Simulation summary

HISS gives TiCu$_2$ [P6/mmm, no. 191] a calculated band gap of 0.00 eV.
HSE06 gives FrRb2TaO4 [I-42m] a calculated band gap of 4.83 eV.
HSE06 predicts that Au3In [Pmmn] (+0.75% biaxial strain in the (001) plane) has a calculated band gap of 0.00 eV.
DD-r²SCANH gives LaHfTaO$_6$ [P4$_2$nm, no. 102] a calculated band gap of 5.69 eV.
PBEsol gives PtCo$_2$NiGe$_2$ [Pmm2, no. 25] a calculated band gap of 0.00 eV.
HSE06 gives KRbAl$_2$Te$_4$ [P2/m, no. 10] a calculated band gap of 2.46 eV.
PBEsol gives MgHg2ZnSe4 [R3m] (+2.4% uniaxial strain along [0001], other dimensions held) a calculated band gap of 0.00 eV.
HSE06 predicts that RbK4CuO2S [P4/mmm] has a calculated band gap of 2.66 eV.
LDA predicts that CaCdF$_2$Cl$_2$ [P2/m, no. 10] has a calculated band gap of 3.49 eV.
PBE0-1/3 predicts that AcKSe$_2$ [R$\bar{3}$m, no. 166] (lattice fixed to that of AcTlSe$_2$) has a calculated band gap of 4.56 eV.
HSE06 predicts that In$_5$GaP$_4$Sb$_2$ [C222, no. 21] has a calculated band gap of 0.68 eV.
HSE06 predicts that Mg$_2$ZnSeTe$_2$ [I$\bar{4}$m2, no. 119] has a calculated band gap of 2.44 eV.
PBEsol0 gives ThOsH$_6$ [R$\bar{3}$m, no. 166] (under an applied pressure of 6 GPa) a calculated band gap of 3.89 eV.
r²SCAN+rVV10 gives Ag2SnPbBr6 [Cm] (+1% biaxial strain in the (001) plane) a calculated band gap of 2.66 eV.
evGW0@PBEsol predicts that ordered Mg$_{0.5}$Hg$_{0.5}$S [R$\bar{3}$m, no. 166] has a calculated band gap of 2.98 eV.
HSE06+D3(BJ) predicts that La$_3$YTeSe$_3$At$_4$ [Cm, no. 8] has a calculated band gap of 2.68 eV.